First-principles data

formula; symmetry; system; method; remark; result
ZrIr2Zn; Fm-3m; (110) surface, 6.6 Å film; r²SCAN; -; electron work function 4.5 eV
Sn3GeSi6; R3m; Bi substituting for Sn (site 2 of 3), 1 in 12; r2SCAN+rVV10; -; substitution energy E_sub 1.1 eV
H2MnOCl2; Pnma; (100) surface, 4.4 Å film; r²SCAN; -; max. atomic spin moment m_s 4.350 μB
tetragonal Pd3CoFe2; P4/mmm, tetragonal; (1 1 0) surface plane, 3.7 Å thick film; HSE06; doubtful: the cells may be in different spin or electronic states, so their differences needn't come from the stated change; net magnetic moment μ 1.6 μ_B/atom